Simulation summary

Formula & Symmetry & Case & Functional & E$_{strained}$ − E$_{unstrained}$ [meV per atom] & Uniaxial stress (+ tensile, − compressive) [GPa] \\
\hline
anatase TiO$_2$ & I4$_1$/amd, no. 141 & +1.5% uniaxial deformation along [100], cell otherwise fixed & PET-MAD-S 1.6+D3(BJ) (machine-learned potential) & 2.527 & 4.741 \\